formula, system, theory, remark, result
the reaction CCH2CHC* + O* → CCHCHC* + OH* on Ru(0001), -, harmonic transition-state theory on RPBE//rev-vdW-DF2, -, "log10 of the forward rate coefficient in s⁻¹ per surface site at 200 °C, for unit coverages of the reactants -2.7; log10 of the forward rate coefficient in s⁻¹ per surface site at 300 °C, for unit coverages of the reactants 0.1; log10 of the forward rate coefficient in s⁻¹ per surface site at 400 °C, for unit coverages of the reactants 2.1; 300 °C reverse rate constant per site at unit coverages, log10(k/s⁻¹) 2.6"
Al(Me-amd)I* + I* formation from Al(Me-amd)I2* on the Al/Co-terminated (110) facet of CoAl, "Me-amd: N,N'-dimethylacetamidinate", harmonic transition-state theory on rev-vdW-DF2, this method missed its lab check on barriers; an adsorbate has partly split, "200 °C forward rate constant, log10(k/s⁻¹) 11.1; 300 °C forward rate constant, log10(k/s⁻¹) 11.4; 400 °C forward rate constant, log10(k/s⁻¹) 11.5"
"1,3-CHD_ads → cyclo[CH2CHCHCHCHCH]_ads + H_ads on the (211) facet of Rh", "chd: 1,3-cyclohexadiene", harmonic transition-state theory on rev-vdW-DF2, this method missed its lab check on barriers, "200 °C forward rate constant, log10(k/s⁻¹) 9.5; 300 °C forward rate constant, log10(k/s⁻¹) 10.1; 400 °C forward rate constant, log10(k/s⁻¹) 10.5; 300 °C reverse rate constant per site at unit coverages, log10(k/s⁻¹) 6.4; log10 of the reactive uptake coefficient per gas-surface collision at T = 300 °C 0.0"
the reaction NiCp2* → Ni(cyclo[CCHCHCHCH])(Cp)* + H* on Ni/Si-terminated NiSi(111) precovered with 1.3 (Cp) per nm², 1.54 nm² cell, harmonic transition-state theory on r2SCAN+rVV10//rev-vdW-DF2, "the same calculation in rev-vdW-DF2 missed its lab check on clean surfaces' barriers; may be too fast, as any rise to the separated fragments isn't counted", "200 °C forward rate constant, log10(k/s⁻¹) 7.8; 300 °C forward rate constant, log10(k/s⁻¹) 8.9; 400 °C forward rate constant, log10(k/s⁻¹) 9.7"
fragmentation of surface-bound Mo(C6H6)2 into surface-bound Mo(C6H6) and C6H6 on the (110) face of molybdenum initially covered by 1.1 C6H6/nm², 1.75 nm² of surface per periodic cell, harmonic transition-state theory on rev-vdW-DF2, "this method missed its lab check on clean surfaces' barriers; the barrier may be too high, as the path starts above the reactants' lowest state; a lower path, on which other bonds change too, may exist; the path may rise further; only an estimate, as no saddle converged; may be too fast, as any rise to the separated fragments isn't counted", "200 °C forward rate constant, log10(k/s⁻¹) -3.7; 300 °C forward rate constant, log10(k/s⁻¹) -1.0; 400 °C forward rate constant, log10(k/s⁻¹) 0.9"
reaction Al(N(CH3)2)2(dmap)* → Al(N(CH3)2)(dmap)* + N(CH3)2* on Al/Ni-terminated NiAl(110), dmap: 1-dimethylamino-2-propoxide, harmonic transition-state theory on RPBE//rev-vdW-DF2, -, "200 °C forward rate constant, log10(k/s⁻¹) 5.5; 300 °C forward rate constant, log10(k/s⁻¹) 6.7; 400 °C forward rate constant, log10(k/s⁻¹) 7.5; 300 °C reverse rate constant per site at unit coverages, log10(k/s⁻¹) 5.7; log10 of the reactive uptake coefficient per gas-surface collision at T = 300 °C -13.0"
the reaction MoO(NH3)Cl2* → MoOCl2* + NH3* on Mo/N-terminated β-Mo2N(001), -, harmonic transition-state theory on RPBE//rev-vdW-DF2, -, "200 °C forward rate constant, log10(k/s⁻¹) 4.6; 300 °C forward rate constant, log10(k/s⁻¹) 5.9; 400 °C forward rate constant, log10(k/s⁻¹) 6.8"
reaction Ni(tmeda)Cl2* + BH2* → Ni(tmeda)Cl* + BH2Cl* on Ni(111), tmeda: tetramethylethylenediamine, harmonic transition-state theory on rev-vdW-DF2, "this method missed its lab check on barriers; the path may rise further; the barrier may be far too high, as the path may not begin at the reactant's lowest pose; only an estimate, as no saddle converged", "log10 of the forward rate coefficient in s⁻¹ per surface site at 200 °C, for unit coverages of the reactants 9.3; log10 of the forward rate coefficient in s⁻¹ per surface site at 300 °C, for unit coverages of the reactants 9.8; log10 of the forward rate coefficient in s⁻¹ per surface site at 400 °C, for unit coverages of the reactants 10.2; 300 °C reverse rate constant per site at unit coverages, log10(k/s⁻¹) 3.9"